cubic diamond (carbon), substitutional Sb, charge state q = 0, spin S = 1/2; PBEsol (partly with r2SCAN force constants) + T-matrix and Boltzmann transport (remark: the same calculation in r2SCAN missed its lab check; leaves out scattering by the defect's spin or reorientation; rough, as its electronic state depends on the k-points; the force constants are rough; sensitive to a small gap between the defect's levels); lattice thermal conductivity (LTC) with 1 × 10^17 defects/cm^3 at T = 300 K: 2280 W/(m·K); 300 K lattice thermal conductivity at a defect density of 1E18 cm-3: 2090 W/(m·K); phonon thermal conductivity at 300 K and a defect density of 1 × 10¹⁹ cm⁻³: 1390 W/(m·K); lattice thermal conductivity at 300 K for a defect concentration of 1 × 10²⁰ cm⁻³: 442 W/(m·K)
gallium phosphide (GaP), Ge at the P position, q = -1, defect density 1×10²⁰ cm⁻³, without phonon-carrier scattering; HSE06 (partly with r2SCAN force constants) + T-matrix and Boltzmann transport (remark: the same calculation in r2SCAN missed its lab check on dopants that give free carriers; the defect's scattering is probably a little low); lattice thermal conductivity at 300 K with defect scattering from force-constant changes only: 95.5 W/(m·K)
alpha-aluminum oxide (R-3c, no. 167), Y at the Al position, isotropic average, with 1e20 neutral defects per cm³; r2SCAN + T-matrix and Boltzmann transport (remark: this method missed its lab check); lattice thermal conductivity (T = 300 K, boundary mean free path Λb = 20 nm): 10.8 W/(m·K); lattice thermal conductivity (T = 300 K, boundary mean free path Λb = 100 nm): 16.4 W/(m·K); lattice thermal conductivity (T = 300 K, boundary mean free path Λb = 1000 nm): 23.3 W/(m·K)
germanium (Ge), substitutional Se, neutral charge state; PBEsol (partly with r2SCAN force constants) + T-matrix and Boltzmann transport (remark: the same calculation in r2SCAN missed its lab check; rough, as its electronic state depends on the k-points; the host's gap nearly or wholly closes in this functional; the force constants are rough); lattice thermal conductivity (LTC) with 1 × 10^17 defects/cm^3 at T = 300 K: 49.9 W/(m·K); 300 K lattice thermal conductivity at a defect density of 1E18 cm-3: 49.5 W/(m·K); phonon thermal conductivity at 300 K and a defect density of 1 × 10¹⁹ cm⁻³: 46.3 W/(m·K); lattice thermal conductivity at 300 K for a defect concentration of 1 × 10²⁰ cm⁻³: 32.4 W/(m·K); κph (T = 300 K, n_def = 1 × 10²¹ cm⁻³): 13.7 W/(m·K)
β-silicon nitride (P6_3/m, no. 176), Ca at the Si position, -2 charge state, excluding phonon scattering by free carriers, isotropic average; HSE06 (partly with r2SCAN force constants) + T-matrix and Boltzmann transport (remark: the same calculation in r2SCAN missed its lab check on dopants that give free carriers; the defect's scattering is probably a little low; rough, as it's largely extrapolated to long waves; this method makes the pure crystal's conductivity far too high); κph (T = 300 K, n_def = 1 × 10²¹ cm⁻³): 18.5 W/(m·K)
gallium arsenide (GaAs), interstitial Zn atom, q = +2, defect density 1×10²⁰ cm⁻³, without phonon-carrier scattering; HSE06 (partly with r2SCAN force constants) + T-matrix and Boltzmann transport (remark: the same calculation in r2SCAN missed its lab check on dopants that give free carriers; the defect's scattering is probably a little low); lattice thermal conductivity (T = 300 K, boundary mean free path Λb = 20 nm): 5.41 W/(m·K); lattice thermal conductivity (T = 300 K, boundary mean free path Λb = 100 nm): 10.3 W/(m·K); lattice thermal conductivity (T = 300 K, boundary mean free path Λb = 1000 nm): 17.7 W/(m·K)
β-silicon carbide, Be at the Si position, charge state -2, free-carrier scattering neglected; r2SCAN + T-matrix and Boltzmann transport (remark: this method missed its lab check on dopants that give free carriers; the defect's scattering is probably a little low; the change in the bonds probably reaches beyond the atoms calculated); lattice thermal conductivity (LTC) with 1 × 10^17 defects/cm^3 at T = 300 K: 505 W/(m·K); 300 K lattice thermal conductivity at a defect density of 1E18 cm-3: 503 W/(m·K); phonon thermal conductivity at 300 K and a defect density of 1 × 10¹⁹ cm⁻³: 488 W/(m·K); lattice thermal conductivity at 300 K for a defect concentration of 1 × 10²⁰ cm⁻³: 394 W/(m·K); κph (T = 300 K, n_def = 1 × 10²¹ cm⁻³): 214 W/(m·K)
zinc oxide (ZnO), P at the Zn position, charge state +3, free-carrier scattering neglected, defect concentration 1 × 10²⁰ cm⁻³, directionally averaged; PBEsol (partly with r2SCAN force constants) + T-matrix and Boltzmann transport (remark: the same calculation in r2SCAN missed its lab check on dopants that give free carriers); κL (300 K, defect mass perturbation only): 43.4 W/(m·K)
m-hafnia, interstitial H atom, charge state +1, free-carrier scattering neglected, defect concentration 1×10²⁰ cm⁻³, lattice parameters a < b < c; PBEsol (partly with r2SCAN force constants) + T-matrix and Boltzmann transport (remark: the same calculation in r2SCAN missed its lab check on dopants that give free carriers; the defect's scattering is probably a little low; the host's anharmonic force constants fit less well than usual); lattice thermal conductivity along the a axis at 300 K: 12.4 W/(m·K); lattice thermal conductivity along the b axis at 300 K: 14.3 W/(m·K); lattice contribution to the thermal conductivity normal to both the a and b axes at 300 K: 10.8 W/(m·K)
gallium nitride (GaN), Zn at the Ga position, charge state -1, free-carrier scattering neglected, defect concentration 1 × 10²⁰ cm⁻³, directionally averaged; HSE06 (partly with r2SCAN force constants) + T-matrix and Boltzmann transport (remark: the same calculation in r2SCAN missed its lab check on dopants that give free carriers; the defect's scattering is probably a little low); lattice thermal conductivity (T = 300 K, boundary mean free path Λb = 20 nm): 19.1 W/(m·K); lattice thermal conductivity (T = 300 K, boundary mean free path Λb = 100 nm): 49.0 W/(m·K); lattice thermal conductivity (T = 300 K, boundary mean free path Λb = 1000 nm): 108 W/(m·K)
cubic boron phosphide, interstitial Si atom, neutral charge state; r2SCAN + T-matrix and Boltzmann transport (remark: this method missed its lab check); lattice thermal conductivity (LTC) with 1 × 10^17 defects/cm^3 at T = 300 K: 469 W/(m·K); 300 K lattice thermal conductivity at a defect density of 1E18 cm-3: 443 W/(m·K); phonon thermal conductivity at 300 K and a defect density of 1 × 10¹⁹ cm⁻³: 329 W/(m·K); lattice thermal conductivity at 300 K for a defect concentration of 1 × 10²⁰ cm⁻³: 163 W/(m·K); κph (T = 300 K, n_def = 1 × 10²¹ cm⁻³): 61.8 W/(m·K)
zinc-blende Ge0.5Si0.5 (F-43m, no. 216), Cr at the Ge position, ordered configuration, charge state 0, spin S = 2/2, n_def = 1 × 10²⁰ cm⁻³; r2SCAN + T-matrix and Boltzmann transport (remark: this method missed its lab check; leaves out scattering by the defect's spin or reorientation; the real, disordered material conducts heat much less well); κL (300 K, defect mass perturbation only): 114 W/(m·K); lattice thermal conductivity at 300 K with defect scattering from force-constant changes only: 54.5 W/(m·K)